Computed values

r2SCAN+rVV10 run on Cu2BeSiTe4 [I-42m], (001) surface finished: E_surf = 0.62 J m⁻²
DFT-r2SCAN run on Ir2In3 [P-3m1, trigonal] finished: bulk elastic modulus = 150 GPa
DFT-r2SCAN run on (211) Zr2Co2Zn surface [P4/mbm, tetragonal] finished: work function φ = 3.97 eV
DFT-r2SCAN run on Bi8PdSi7O28 [P1] finished: D_calc = 6.63 g/cm3, energy relative to competing phases = 95 meV per atom, cohesive energy per atom = 5.08 eV per atom
r2SCANh run on RhAl15Bi8As8 [C2, monoclinic] finished: enthalpy of formation = -0.26 eV per atom
DFT-r2SCAN run on (11-26) Pr2Rh3Ge surface [R-3m, rhombohedral] finished: E_surf = 1.35 J m⁻²
DFT-r2SCAN run on BaMn2O4 [P21/m, monoclinic] finished: magnetic moment per atom = 0.00 Bohr magnetons per atom
DFT-r2SCAN run on (130) Hf4BN2 surface [Cmcm, orthorhombic] (remark: on (130), N next to Hf, H to B and Hf) finished: r2SCAN activation energy for dissociation of adsorbed NH3 = 0.53 eV, EFS(NH3 dissociation, adjacent fragments, r²SCAN) = -2.34 eV, transition-state energy ETS for dissociative adsorption of NH3 (r²SCAN) = -0.575 eV
DFT-r2SCAN run on Ba24Hf5MoO36 [P-3, trigonal] finished: cell volume per atom = 18.2 Å3/atom
DFT-r2SCAN run on AgCuInGaTe4 [I-4, tetragonal] finished: shear modulus G = 20 GPa, elastic modulus = 52 GPa
DFT-r2SCAN run on Mn2Fe7 [P-3m1, trigonal] finished: maximum magnetic moment on an individual atom = 3.51 μ_B, magnetization = 2.71 T, magnitude of the spin polarization at the Fermi level = 64 %, energy change from FM to the most stable non-FM ordering = 54 meV per magnetic atom
r2SCAN+U+rVV10 run on (121) neodymium orthoferrite perovskite surface (remark: 4f levels left out) finished: valence band maximum below the vacuum level = 5.86 eV
the study of a defect (r2SCAN, against HSE06's band edges) run on SiO2 [Pm-3m], As on Si's site finished: defect formation enthalpy at mid-gap EF under the growth conditions most favourable to the defect = 1.94 eV
DFT-r2SCAN run on (010) Sc8Sb4S3 surface [C2/m, monoclinic] finished: E_surf = 0.45 J m⁻²
r2SCAN+U+rVV10 run on TmBiTe3 [R3m, rhombohedral] finished: energy cost of exfoliation per unit area (ΔE_exf) = 22.5 meV Å⁻², exfoliation energy without dispersion correction = 8 meV Å⁻²
DFT-r2SCAN run on CuSn2Sb3 [Cc, monoclinic] finished: specific surface energy of the easiest face in its most favourable termination = 0.38 J m⁻²